Simulation summary

monoclinic HfO2 [P21/c], interstitial B, charge 0, spin 1/2, about C1 symmetry, nucleus: O with 1 B at 1.50 Å and 3 Hf at 2.11 to 2.35 Å, 1.5 Å from the atom with the most spin by r2SCAN on HSE06 geometries (remark: this charge is never the stable one; in a test radical the isotropic part was over 25% off the all-electron value) -> Fermi contact hyperfine coupling a_iso of ¹⁷O -35.1 MHz, b(¹⁷O) in A∥ = a + 2b -10.2 MHz